DFT results

Ac2Te3S2 [C2, No. 5] by DFT-r2SCAN => incompressibility 30 GPa
Sc3TaO7 [Cm, No. 8] by DFT-r2SCAN => incompressibility 146 GPa
Ni3B7O13I [R3c, No. 161] by r²SCAN+U => incompressibility 150 GPa
Ti2FeNiSn2 [P-4m2, No. 115] by DFT-r2SCAN => incompressibility 118 GPa
AgZnGeTe3 [P2_1/c, No. 14] by DFT-r2SCAN => incompressibility 26 GPa
CuMn2Te3 [Imm2] by DFT-r2SCAN => incompressibility 47 GPa
KGaAl2SnP4 [R3m, No. 160] by r²SCAN+rVV10 => incompressibility 61 GPa
monoclinic Cu2GeS3 [Cc, No. 9] by DFT-r2SCAN => incompressibility 82 GPa
CaPbZr2O6 [Pmc2_1, No. 26] by DFT-r2SCAN => incompressibility 115 GPa
SrCaZn2O4 [P2_1/c, No. 14] by DFT-r2SCAN => incompressibility 82 GPa
TaZn2Ga [P4/mmm] by DFT-r2SCAN => incompressibility 148 GPa
Hf5Ge3B [P6_3/mcm, No. 193] by DFT-r2SCAN => incompressibility 148 GPa